First-principles data

Within ωB97X-D3(BJ), gaseous Se(OH)(OiPr) (name: hydroxo(isopropoxo)selenium) is found to have a length of the shortest bond between central Se and ligand O of 1.767 Å, a maximum centre-to-ligand Se–O distance of 1.785 Å and an angle between two Se–O bonds of 100 degrees.

Within ωB97X-D3(BJ), gaseous SeO(OH)⁻ (singlet, anion of: hydroxooxoselenium) is found to have a length of the shortest bond between central Se and ligand O of 1.686 Å, a maximum centre-to-ligand Se–O distance of 1.878 Å and an angle between two Se–O bonds of 104 degrees.